crystal; space group; system; functional; result
HfZrTi₂O₈; #47; (001) in-plane biaxial strain of -1%; PBE; cell volume per atom 11.7 Å^3/atom
TiSi₂O₆; #21; (001) in-plane biaxial strain of +1%; PET-OMat-S+D3(BJ) (machine-learned potential); "elastic strain energy 0.998 meV/atom; avg. in-plane stress (+ = tension) 1.024 GPa"
BaSrTi2O6; P4/mmm; +0.8% uniaxial strain along [001]; rigid-ion Morse (force field); "elastic strain energy 0.352 meV/atom; uniaxial tensile stress (negative in compression) 1.140 GPa"
LaTiO2Te; P4/mmm; -; SCAN; density of states within about 0.2 eV of the Fermi energy 0.419 states/eV per atom
ordered Rb₀.₅K₀.₅Cl; #123; uniaxial strain ∥ [100]: +1.5%; PBE+D3(BJ); cell volume per atom 33.6 Å^3/atom
BaPbHf₂O₆; #123; -; PBEsol; E_form -2.96 eV atom⁻¹
Li₂FeO₃; #36; -; PBEsol; net magnetization 0.00 μB/atom
ordered Sc₀.₅In₀.₅N; #166; -; PBE; cell volume per atom 12.3 Å^3/atom